DFT results

Ba₇O₁₂ (I4mm) / evGW0 from r2SCAN / minimum direct band gap (evGW0): 3.27 eV
AgCrNaO₄ (I4̄) / GGA-PBE / atomic volume: 17.9 A^3/atom
Ba₆Fe₃Ge₅Te₅ (R3̄m) / r²SCAN (remark: the magnetic order is undecided) / largest local moment: 2.57 Bohr magnetons / magnetization: 0.14 T / unsigned degree of spin polarisation at E_F: 36 % / E(lowest non-FM order) − E(FM): 0.0 meV per magnetic atom
O₄Rb₂Sr (I4̄2d), start: r²SCAN / GW (G₀W₀@r2SCAN) / computed band gap: 5.27 eV
Ba2NCl (R-3m) / HSE / atomic volume: 27.7 A^3/atom
ErPt₂Si₂ (P4/nmm) / r²SCAN (remark: 4f moments left out) / magnetic moment per atom: 0.00 μB/atom
Ac₄N₂S₃ (C2/m) / r²SCAN / formation energy from the elements: -2.10 eV atom⁻¹
zinc blende CoSe / r²SCAN / magnetic moment per atom: 0.00 μB/atom
In₇O₁₆Se₇Si₈ (P6̄) / r2SCAN+rVV10 / computed band gap: 2.14 eV
AsBa₂Sb₃Zn₂ (I4mm) / r2SCAN+rVV10 / density: 6.19 g cm⁻³ / atomisation energy per atom: 3.20 eV atom⁻¹ / DOS at E_F: 0.107 per eV per atom
MnF4 (Cmce) / r2SCAN+rVV10 / formation energy from the elements: -2.56 eV atom⁻¹ [observed: MnF4 (phase not stated): formation enthalpy -1108 kJ/mol (298 K)]
CdO₃Zr (R3c) / r²SCAN / density: 6.43 g cm⁻³ / energy relative to competing phases: 36 meV atom⁻¹ / atomisation energy per atom: 5.77 eV atom⁻¹